rhombohedral V2WTa2C5 (R-3m) was studied in PBE, where its DOS near EF (about ±0.2 eV) equals 0.517 states/eV per atom.